Computed values

HSE06 run on SrCrVO5 (space group C2/c) finished: computed least direct gap = 2.40 eV